At the LDA level, NaSi6 [Cmcm, No. 63] shows a calculated band gap of 0.0 eV.
According to mTASK, silicon substituting for vanadium in HfV2WO10 [P4, No. 75] (substituted fraction x = 1/4) (remark: doubtful: the run may have ended in a false, metastable or unconverged electronic or spin state) has a net spin moment of the cell of 0.111 μB and a largest spin moment on one atom of 0.077 μB.
According to HISS+SOC, a (110) slab of LuAlSi [Cmcm, No. 63] (14.7 Å thick film) has a work function of 4.3 eV.
At the AM05 level, lithium substituting for aluminum in Pd2Al [Pnma, No. 62] (substituted fraction x = 1/8) shows a density of states within about 0.4 eV of the Fermi level of 0.348 states/eV per atom.